compound, symmetry, case, method, remark, result
MgCu2-type Al₂Ca, -, r2SCAN structure, r²SCAN + Boltzmann transport with a constant relaxation time, this method missed its lab check on Hall coefficients for a constant mean free path, weak-field ordinary Hall coefficient at 295 K 1.95 ×10⁻¹⁰ m³/C
BaNi2Si2, Cmcm, "r2SCAN structure, axes b < a < c", PBEsol + Boltzmann transport with a constant relaxation time, the same calculation in r2SCAN missed its lab check on Hall coefficients for a constant mean free path; the mean Hall coefficient's sign depends on the scattering that is assumed, "ordinary Hall effect (OHE) coefficient in a weak a-axis magnetic field at 295 K (negative for electrons) 0.217 ×10⁻¹⁰ m³/C; ordinary R_H at 295 K (H ∥ b, low-field limit, negative if electron-like) 6.08 ×10⁻¹⁰ m³/C; 295 K low-field ordinary Hall coefficient (B along c, electrons negative, holes positive) -4.36 ×10⁻¹⁰ m³/C; orientationally averaged weak-field ordinary Hall coefficient at 295 K 0.648 ×10⁻¹⁰ m³/C"
low-temperature LaIr₂Si₂, -, r2SCAN structure, HSE06 + Boltzmann transport with a constant mean free path, the same calculation in r2SCAN missed its lab check; so anisotropic that a polycrystal's value can lie far from the mean, "ordinary Hall effect (OHE) coefficient in a weak a-axis magnetic field at 295 K (negative for electrons) 4.32 ×10⁻¹⁰ m³/C; 295 K low-field ordinary Hall coefficient (B along c, electrons negative, holes positive) 0.521 ×10⁻¹⁰ m³/C; orientationally averaged weak-field ordinary Hall coefficient at 295 K 3.05 ×10⁻¹⁰ m³/C"
B2 ScIr, -, r2SCAN structure, r²SCAN + spin-orbit coupling + Boltzmann transport with a constant mean free path, the same calculation in r2SCAN missed its lab check, weak-field ordinary Hall coefficient at 295 K 6.49 ×10⁻¹⁰ m³/C